Computed values

GeO2/Ge(001) stack, Ge atom (bonded to 4 O at 1.72 to 1.74 Å; 3.7 Å from the defect's centre; 3.1 Å into the amorphous GeO2 from the interface) at interstitial H (charge -1; 3.9 Å into the amorphous GeO2 from the interface) in a stack by HSE06 (remark: one small model of the interface; a bond of the stack has broken) → intrinsic-atomic-orbital (IAO) charge of Ge (ground state) 1.66 e